First-principles data

zinc-blende gallium antimonide, Be(Ga)-V(Sb) associate, charge 0, Cs symmetry, local vibrational mode: the highest of 3 / PBEsol at r2SCAN's lattice / vibrational wavenumber in the harmonic approximation using a cell with 64 sites and a single k point: 512 cm⁻¹
rutile tin dioxide, Ni(Sn), charge -1, spin 3/2, about D2h symmetry, nucleus: Sn with 6 O at 2.04 to 2.09 Å, 3.15 Å from the atom with the most spin, mean of 2 alike / PBEsol on HSE06 geometries (remark: the ground state is unsure) / N↑ − N↓ in the atom's Voronoi cell: 0.000 electrons
lanthanum- and gadolinium-doped Pca2_1 Hf₀.₅Zr₀.₅O₂ with the two dopants on 3.12% and 3.12% of the cation sites respectively and 1.56% of the O sites vacant for charge compensation, stress-free, one quasi-random Hf15Zr15LaGdO63 cell, lowest unconstrained path found for polarization reversal in 32 formula units / GGA-PBEsol (remark: not checked against measurements) / polarization reversal barrier: 35.9 meV per formula unit
arsenic vacancy with added fluorine near the interface of pseudomorphic In₀.₅Ga₀.₅As on InP(001), 0.8 Å into the In0.5Ga0.5As from interface 1 / HSE (remark: one site in one model; not checked against measurements) / binding energy of F referenced to interstitial F (8.2 Å into In₀.₅Ga₀.₅As), Fermi energy at the VBM of In₀.₅Ga₀.₅As, positive = bound: 2.17 eV
gaseous HfMeCl3, name: trichloro(methyl)hafnium / binary-encounter-Bethe (BEB) theory on G0W0 levels//ωB97X-D3(BJ) (remark: not checked against measurements) / Maxwellian electron-impact ionization rate coefficient at T_e = 2 eV: 2.9e-16 m³/s / Maxwellian electron-impact ionization rate coefficient at T_e = 3 eV: 3e-15 m³/s / Maxwellian electron-impact ionization rate coefficient at T_e = 5 eV: 2.2e-14 m³/s / Maxwellian electron-impact ionization rate coefficient at T_e = 10 eV: 1.2e-13 m³/s
wurtzite zinc oxide, N(O)-S(O) associate, charge 0, spin 1/2, about Cs symmetry, nucleus: Zn with 2 O at 1.95 Å, 1 N at 1.98 Å and 1 S at 2.26 Å, 1.98 Å from the atom with the most spin / r2SCAN on HSE06 geometries / ⁶⁷Zn quadrupolar coupling constant C_Q: 18.5 MHz / N↑ − N↓ in the atom's Voronoi cell: 0.038 electrons
sublimation 1/2 Ga2(C6H14NO)2(Me)4(s) → GaC8H20NO(g) (C6H14NO has SMILES CC(C)N([O-])C(C)C), molecular crystal, space group P-1, 1 formula unit per primitive cell, hypothetical packing copied from the Al analogue / r2SCAN+rVV10//rev-vdW-DF2 (remark: the same calculation in rev-vdW-DF2 missed its lab check on differences between like compounds) / ΔE_sub (static, no vibrations): 149.9 kJ mol⁻¹ / enthalpy of sublimation at 298 K: 143.4 kJ mol⁻¹
bare tetragonal SrTiO₃(001), SrO-ended, after 2.5 O per nm² were each replaced by 2 F, removal of one surface atom as TiF4(g), 1.21 nm² cell / RPBE//r2SCAN+rVV10 (remark: not checked against measurements; an upper bound) / lowest removal energy found among the sites, with any ligands supplied by the surface: 6.28 eV
Si₀.₅Ge₀.₅(100)(2×1) with two H per dimer (one on each atom), etch step (*GeH)(*Si)2SiH + H2O2(g) → (*GeH)(*Si)SiH(OH) + *Si(OH) (H2O2 breaking the Si-Si back bond), at the Si that starts bonded to H at 1.49, Si at 2.35, Si at 2.36 and Ge at 2.46 Å, whose 2.36 Å bond breaks, 1.22 nm² cell / HSE06-D3(BJ)//r2SCAN+rVV10 (remark: its k-points omit Γ, so the gap may be too wide; one random arrangement of the alloy) / calculated electronic band gap of the thin slab prior to the step, with surface states included: 2.07 eV / HOMO level of the slab before the etch step (E_vac = 0): -5.27 eV / slab LUMO energy vs. vacuum before the reaction step: -3.20 eV / calculated E_LUMO − E_HOMO of the reacted thin slab (surface states counted, any gas product removed): 2.16 eV / E_HOMO of the reacted slab (E_vac = 0, any gas product removed): -5.01 eV / slab LUMO energy vs. vacuum after reaction, with any gas-phase product removed: -2.86 eV
amorphous In-Zn oxide (In:Zn = 2:1), In atom (bonded to 6 O at 2.07 to 2.38 Å) (the lower in coupling of 2 such), defect-free, quenched sample 7 / r2SCAN with semicore states (remark: such values missed their lab check, which had only other elements; a learned potential made the glass) / ¹¹⁵In NMR quadrupolar coupling parameter C_Q: -240 MHz
rearranged form of amorphous InGaZnO4 with OH, recoil ejection of Ga from the surface, kick along the outward normal to the Ga atom, which has 4 Ga-O bonds to the surface and lies 1.74 Å below the highest atom, 1.16 nm² cell at 0 K / r2SCAN molecular dynamics (remark: not checked against measurements; a learned potential made the glass) / estimated residual outward kinetic energy of Ga after escape, for a recoil energy of 16.41 eV: 0.49 eV
hexagonal yttrium (P6₃/mmc, hexagonal), decohesion between adjacent (10-10) planes, cut between atomic planes 2.13 Å apart / r²SCAN (remark: a lower, probably false magnetic state was set aside) / normal traction T_n at rigid opening δ = 0.15 Å: 3.30 GPa / normal traction T_n at rigid opening δ = 0.3 Å: 5.58 GPa / normal traction T_n at rigid opening δ = 0.45 Å: 7.01 GPa / normal traction T_n at rigid opening δ = 0.6 Å: 7.93 GPa / normal traction T_n at rigid opening δ = 0.8 Å: 8.70 GPa / normal traction T_n at rigid opening δ = 1.05 Å: 9.05 GPa